DFT results

Q: What does r2SCAN+rVV10 with HSE06 band edges give for a Be vacancy defect in SiS2-type BeCl2 (at the chemical potential limit most favorable to the defect)?
A: The formation energy (E_F = E_g/2) is 1.23 eV.

Task: estimate the r2SCAN with HSE06 band edges result for Mg incorporated on the Cu sublattice in Cu3OPSe3 (Cm, no. 8) (4b (0.17 0.28 0.59), allowed μ_i giving the lowest defect E_form).
Answer: formation energy (E_F = E_g/2) 3.89 eV

Q: What does r2SCAN meta-GGA give for the (100) surface of Fe5Ga2B2 (Cmce) (ending in Ga over 2 Fe)?
A: The isotropic surface stress f (tensile positive) is 0.8 N/m.

Task: estimate the r2SCAN meta-GGA result for the Cu4NiS7Si2(-111) surface (P1, no. 1) (terminated by S over Ni, from the bulk band edges).
Answer: valence band maximum below the vacuum level 5.79 eV

Q: What does PBE0 give for Si on Hf's site in HfSiO4 (I41/amd) (remark: the host may rearrange around Si_Hf(+2))?
A: The (+2/+1) thermodynamic transition level above the valence band edge is 0.78 eV.

Task: estimate the r2SCAN+rVV10 result for the AlBa2LaTe5(100) surface (Cmc21, no. 36) (terminated by AlBa2LaTe5 over AlBa2LaTe5).
Answer: calculated band gap at the surface 1.18 eV

Q: What does r2SCAN+U give for the B2FeMnO6(102) surface (P-1, no. 2) (terminated by O over O and MnFeB2O2, from the bulk band edges)?
A: The valence band maximum below the vacuum level is 6.63 eV.

Q: What does r2SCAN+rVV10 give for Ta2S (P4/nmm)?
A: The calculated band gap in the presence of spin-orbit coupling is 0.00 eV.

Q: What does r2SCAN meta-GGA give for the B2 HoRh(111) surface (terminated by a half layer of Rh over Ho)?
A: The perpendicular relaxation of the outermost rhodium atoms away from the slab's central plane is -0.52 angstrom.

Task: estimate the r2SCAN meta-GGA result for the complex formed by Al incorporated on the Hf sublattice and Al incorporated on the Hf sublattice in polar orthorhombic HfO2 (Pca21, no. 29).
Answer: metastable (-1/-2) thermodynamic transition level above the valence band edge 0.64 eV

Q: What does r2SCAN with HSE06 band edges give for Ca incorporated on the Na sublattice in beta-BH4Na (P42/nmc, no. 137) (in equilibrium with the competing phases the host would decompose into)?
A: The formation energy at the VBM for charge state +1 is -3.71 eV, the formation energy at the VBM for charge state 0 is 2.74 eV and the formation energy at the VBM for charge state -1 is 9.92 eV.

Q: What does HSE06 hybrid DFT give for Mg incorporated on the Al sublattice in Al2GeSe (I-42d, no. 122)?
A: The (+1/0) thermodynamic transition level above the valence band edge is 0.34 eV, the (+1/0) thermodynamic transition level below the conduction band edge is 1.47 eV, the (0/-1) thermodynamic transition level above the valence band edge is 0.73 eV and the (0/-1) thermodynamic transition level below the conduction band edge is 1.08 eV.

Task: estimate the r2SCAN with HSE06 band edges result for a Sn antisite on the Zn site in O5Sn2Zn (Cmcm, no. 63) (at the chemical potential limit most favorable to the defect) (remark: further charges may be stable).
Answer: formation energy (E_F = E_g/2) -1.89 eV

Q: What does r2SCAN+rVV10 give for FeNbTe2 (Pmna, no. 53)?
A: The layer thickness between outermost atomic planes is 4.68 angstrom, the bulk interlayer spacing is 7.40 angstrom and the shortest interlayer contact is 3.94 angstrom.

Task: estimate the PBE0 result for W on Hf's site next to Y on Zr's site in HfZrO4 (Pc) (an ordered alloy) (remark: some electrons of W_Hf–Y_Zr(-4) may be the host's own; some electrons of W_Hf(-3) may be the host's own).
Answer: binding energy E_b (W_{Hf}[-3] + Y_{Zr}[-1] ⇌ (W_{Hf}–Y_{Zr})[-4], energy cost of separating the pair) -0.31 eV

Q: What does r2SCAN meta-GGA give for the Al5Ir4Pt(100) surface (P4/mmm, no. 123) (terminated by 2 Al (out of 5 Al) over Ir4Pt)?
A: The E_vac − E_F is 4.24 eV.

Task: estimate the r2SCAN meta-GGA result for the Ga2O5Sr2(100) surface (Pbca, no. 61) (terminated by a half layer of Sr2O2 over Ga, O, O, O, Ga, SrO, SrO, Ga, O, O, O, Ga, Sr2O2 and Ga).
Answer: perpendicular relaxation of the outermost oxygen atoms away from the slab's central plane -0.29 angstrom and perpendicular relaxation of the outermost strontium atoms away from the slab's central plane -0.19 angstrom

Q: What does r2SCAN+U give for the Fe2O5Ti(001) surface (Cmcm, no. 63) (terminated by Fe over O)?
A: The energy separation of unfilled surface states below the conduction-band bottom is 0.41 eV and the isotropic surface stress f (tensile positive) is 1.3 N/m.

Q: What does RPA+ on r2SCAN's orbitals give for Cl hopping between interstitial positions in GaP (1- charge state) (remark: not checked against measurements)?
A: The activation energy for 3D migration is 0.66 eV.

Q: What does r2SCAN meta-GGA give for the Ge2Mn2U(103) surface (I4/mmm, no. 139) (terminated by Mn over Ge)?
A: The isotropic surface stress f (tensile positive) is 0.2 N/m.

Task: estimate the r2SCAN meta-GGA result for the AlIr3Y2(01-12) surface (R-3m, no. 166) (terminated by a half layer of IrAl over Y).
Answer: E_vac − E_F 3.67 eV

Q: What does r2SCAN+rVV10 give for a random alloy of PbxSn1−xS (x = 0.745) (Fm-3m, no. 225)?
A: The mixing enthalpy is 2.8 meV per atom, the regular solution parameter Ω is 0.029 eV per shared site, the density ρ is 6.96 g/cc and the relative volume of mixing ΔV_mix/V_Vegard is 0.8 %.

Task: estimate the r2SCAN+rVV10 with HSE06 band edges result for Sn incorporated on the In sublattice in AgIn3P2Te2 (P-4m2, no. 115) (Wyckoff 1d, x = 0, y = 0, z = 0.5, most favourable chemical potentials for this defect) (remark: further charges may be stable).
Answer: formation energy at the VBM for charge state +1 0.10 eV

Q: What does HSE06 hybrid DFT give for the Al4O15Sc2Sr6(100) surface (C2, no. 5) (terminated by O over O and Al, from the bulk band edges)?
A: The valence band maximum below the vacuum level is 7.47 eV.